Simulation summary

| Compound | Symmetry | Case | Method | Remark | Result |
|---|---|---|---|---|---|
| (10-10) face of AlN whose topmost Al atoms each carry one NH2 and whose topmost N atoms each carry one H | - | band of the free N-H stretch of hydrogen-bonded NH2 bonded to Al (one mode per cell) at the reacting site after the step N-H* + HfCl4 → N-HfCl3* + HCl, supercell cross-section 0.9 nm² | r2SCAN+rVV10 | noisy force constants; the product may have lower forms | ν̃_harm 3571 cm⁻¹; harmonic frequency with H replaced by D 2616 cm⁻¹ |
| rutile TiO2 with 1 Mg for Ti and 1 W for Ti in 8 formula units | - | lowest arrangement found, stress-free, space group P1, the ideal rutile cell's axes a ≤ b | PBEsol | not checked against measurements; undoped rutile TiO2 comes out much too soft; includes local shifts around the defects | average polar shift of Ti in the a direction 0.018 Å; b component of the average Ti polar displacement 0.011 Å; c component of the average Ti polar displacement 0.069 Å |
| gas-phase dissociative ionization e⁻ + TiMeCl3 → TiCl3 + CH3⁺ + 2 e⁻ | - | - | r2SCAN-D4//ωB97X-D3(BJ) | not checked against measurements | thermochemical threshold at 0 K 12.45 eV |
| free-standing Hf0.5Zr0.5O2 slab (parent phase: polar orthorhombic Pca21, orientation: (001), cation layers: 2) | - | polar axis c, Hf and Zr in alternate planes, 1×2 cell, with 1 × (O²⁻ added on the positive face and O²⁻ taken off on the negative face) per 53 Å² cell, faces named by its polarization as cut | one-shot HSE06 on r2SCAN+rVV10 orbitals and geometries | not checked against measurements; the film left that phase as it relaxed, and what it became depends on the search; rough, as the bare film leaves this phase | energy change relative to the bare film per pair of surface charges added (negative = favorable) -0.855 eV |
| H transfer to the surface, AlH2(N(CH3)3)* → AlH(N(CH3)3)* + H*, on Mo(110) | - | - | RPBE//rev-vdW-DF2 | no saddle, as the path falls straight to the products; further bonds break past the saddle | E_max(proposed path) − E(adsorbed reactant) 0.06 eV |
| a-InGaZnO (In:Ga:Zn = 1:1:2) | - | O atom (neighbours Zn at 1.88 Å (which has 4 O), In at 2.18 Å (6 O), In at 2.18 Å (6 O), In at 2.27 Å (6 O); 2.42 Å from the defect) with the most spin in its sphere at interstitial H (charge 0; as H on metal; nearest metals Zn at 1.7 Å, In at 1.8 Å, Zn at 2.7 Å, Ga at 3.3 Å and In at 3.4 Å) | LAK on r2SCAN geometries | a learned potential made the glass; the structure isn't a minimum in HSE06; this form is never the stable one in HSE06 | ¹⁷O isotropic hyperfine coupling constant -34.0 MHz; principal value of A(¹⁷O) with the smallest magnitude 0.0 MHz; intermediate-magnitude principal value of the ¹⁷O hyperfine tensor 1.0 MHz; ¹⁷O HFC tensor principal value of greatest magnitude -102 MHz |
| an interstitial O2 molecule in amorphous In-Ga-Zn oxide (In:Ga:Zn = 1:2:1) | - | at a site beside a void where it rests at charge 0 as a triplet O2 molecule, with O bonded to no metal, and O bonded to Zn at 2.32 Å, Fermi level at the conduction band minimum, against O2 gas | DD-PBE0 | a learned potential made the glass; not checked against measurements, and a related check on crystals missed; without dispersion; one site in one model | formation energy at charge 0 1.61 eV; formation energy at charge -1 0.14 eV; formation energy at charge -2 -0.80 eV |
| polar orthorhombic (Pca21) Hf0.5Zr0.5O2 with Ga on 6.25% of the cation sites and compensating vacancies on 1.56% of the O sites | - | (001) film at -2% biaxial strain, one quasi-random Hf15Zr15Ga2O63 cell | r2SCAN+rVV10 | not checked against measurements | lattice parameter a 5.139 Å; b-axis lattice parameter 4.926 Å; c lattice parameter 5.125 Å |
| bare, unpassivated (0001) surface of the α polymorph of Al2O3 | - | C atom (bonded to 2 F and C, and to Al of the surface) of intact adsorbed hexafluorobutadiene, at a coverage of 0.73/nm² | r2SCAN+rVV10 | - | length of the C–F bond 1.38 Å; r(C-C) 1.50 Å; d(C–Al_surf) 2.06 Å; height relative to the topmost heavy atom of the surface before adsorption 2.4 Å |
| gaseous MoF5(OiPr) | - | - | PBE0-D3(BJ) | - | shortest Mo-F bond length (center to ligand) 1.838 Å; longest center-to-ligand Mo-F distance 1.854 Å; Mo-L bond length (L bound through O) 1.789 Å; intrinsic atomic orbital (IAO) charge of the central Mo atom 2.24 e; q_Bader(Mo), central atom 3.21 e |
| the gas-phase reaction Pb(NEt2)4 → Pb(NHEt)(NEt2)3 + C2H4 | - | - | PBE0-D3(BJ) | - | size of the imaginary frequency along the reaction coordinate at the transition state 1346 cm⁻¹; R_TS(C-H) for bond breaking 1.626 Å; R_TS(N-C) for bond breaking 1.531 Å; transition-state N-H bond length (bond being formed) 1.181 Å |
| CFBr2 + H⁻ channel of DEA to gaseous CHFBr2 | - | - | B2GP-PLYP-D3(BJ)//ωB97X-D3(BJ) | not checked against measurements | thermochemical threshold at 0 K 3.51 eV |
| the gas-phase dissociative ionization e⁻ + WCl5(NEtMe) → WCl4(NEtMe) + Cl⁺ + 2 e⁻ | - | - | B2GP-PLYP-D3(BJ)//ωB97X-D3(BJ) | not checked against measurements | thermochemical threshold at 0 K 15.36 eV |
| elementary step CH2CCH2* + O* → CH2CCH* + OH* on Ru(0001) | - | - | harmonic transition-state theory on r2SCAN+rVV10//rev-vdW-DF2 | the same calculation in rev-vdW-DF2 missed its lab check on barriers | log10 of the forward rate coefficient in s⁻¹ per surface site at 200 °C, for unit coverages of the reactants -2.3; log10 of the forward rate coefficient in s⁻¹ per surface site at 300 °C, for unit coverages of the reactants 0.4; log10 of the forward rate coefficient in s⁻¹ per surface site at 400 °C, for unit coverages of the reactants 2.3; lg(k_rev/s⁻¹) at 300 °C, site-normalised, unit coverages 1.9 |
| organosilicate glass (SiCOH) with two methyl groups to three Si (modelled as Si27C18O45H54) | - | reaction Si-O + NH3 → Si-NH2 + H-O of one molecule with one Si-O bond, at one 1.63 Å bond picked for a low transition state, with the attacked Si bonded to 4 O, and the leaving O to 2 Si at an angle of 126° to the bond | rev-vdW-DF2 on r2SCAN+rVV10 geometries | not checked against measurements; the glass is a bond-switching model | insertion energy of the intact molecule from the gas phase to a site beside the bond in the empty glass -0.38 eV |
| amorphous In-Ga-Zn oxide (In:Ga:Zn = 4:2:3) | - | Zn atom (bonded to 4 O; 3.32 Å from the defect) at an O vacancy (charge 0; the missing O was bonded to 3 In and 1 Zn; nearest metals Zn at 1.8 Å, In at 2.1 Å, In at 2.6 Å, In at 2.7 Å and Ga at 3.1 Å) | r2SCAN | not checked against measurements; a learned potential made the glass; with the core hole its sign may differ | initial-state Zn 1s core-level binding energy shift relative to the Zn average in the defect-free film 0.01 eV; initial-state contribution to the Zn 1s binding energy shift, referenced to the same atom with no defect present 0.12 eV |
| clean (110) facet of W | - | reaction HfCpCl3 → C5H4Cl3Hf* + H* (by C-H scission; HfCpCl3 = trichloro(cyclopentadienyl)hafnium) at a full inhibitor layer of acetic acid (bound by AcOH → C2H3O2* + ½ H2; 7.4 per nm²), less one molecule per cell,, 1.48 nm² surface unit cell, gas-phase pressure of 10 Pa | transition-state theory on optB88-vdW//r2SCAN+rVV10 | not checked against measurements; from a constrained structure, not a true saddle; the final products' energy is unknown; with estimated vibrations | base-10 logarithm of the per-site net rate in s⁻¹ at 150 °C, assuming no competing reactions -42.6; base-10 logarithm of the per-site net rate in s⁻¹ at 250 °C, assuming no competing reactions -34.8; base-10 logarithm of the per-site net rate in s⁻¹ at 350 °C, assuming no competing reactions -29.5 |
| cristobalite-like germanium diselenide | I-42d, no. 122 | C_i | r2SCAN+rVV10 with HSE06 band edges | a lower state may be missing; such peaks were too low in GaN | luminescence peak if a centre of charge -1 captures a hole radiatively 1.58 eV |
| H-covered Si0.5Ge0.5(001)-2×1 | - | reaction H* + H* → H2(g) (recombinative desorption) at the two atoms of one dimer (Si-H and Si-H), 2.46 nm² cell | rev-vdW-DF2//r2SCAN+rVV10 | not checked against measurements; one random arrangement of the alloy | overall reaction energy, products separated 1.86 eV; ΔE_r to the adsorbed product state, prior to desorption 1.81 eV; ΔE_des of the gaseous product 0.06 eV |
| SiHI2(ads) → SiHI(ads) + I(ads) on Si-terminated NiSi2(111) | - | - | r2SCAN+rVV10//rev-vdW-DF2 | the same calculation in rev-vdW-DF2 missed its lab check | activation energy from the adsorbed reactant 0.67 eV |
| atom of chlorine adsorbed on SH- and H-functionalized Ge(100)-2×1 (one of each on every dimer, SH groups aligned on the same side of the row) | - | surface coverage 0.78 /nm² | r2SCAN+rVV10 | a self-trapped state could be lower; the gap nearly closes, so it's sensitive to the cell and method | surface deformation energy 0.26 eV; E_int between the deformed adsorbate and surface -2.15 eV; E_ads,nl (nonlocal dispersion part of the adsorption energy) -0.17 eV; change in zero-point vibrational energy on adsorption 0.02 eV; top harmonic vibrational wavenumber of the adsorbate 147 cm⁻¹ |
| N at the Σ11 (113)[1-10] symmetric tilt grain boundary in fcc Ir | - | interstitial, 2.72 solute atoms per nm² | PBEsol + spin-orbit coupling + Landauer transport | the same calculation in r2SCAN missed its lab check on pure metals' clean boundaries; may not be converged | solute-induced increase in specific grain boundary resistance 0.068 fΩ m²; specific resistance 0.396 fΩ m²; mean reflection coefficient for electrons 43.4 %; area-normalized Landauer conductance 1.096 ×10¹⁵ S/m² |
| polar o-ZrO2 with 18.8% of the cations replaced by Al and 4.69% of the O sites left vacant as compensation | - | zero stress, single Zr26Al6O61 SQS, single domain, axis 1 ∥ long axis, axis 3 ∥ P (fluorite reference) | LDA | not checked against measurements; the polar phase is strongly distorted | piezoelectric coefficient e31 0.52 C/m²; piezoelectric coefficient e32 -0.72 C/m²; piezoelectric coefficient e15 0.22 C/m²; piezoelectric coefficient e24 1.14 C/m² |
| the gas-phase dissociative ionization e⁻ + WCl4Br → WCl4⁺ + Br + 2 e⁻ | - | - | ωB97M-V//ωB97X-D3(BJ) | not checked against measurements | thermochemical threshold at 0 K 10.18 eV |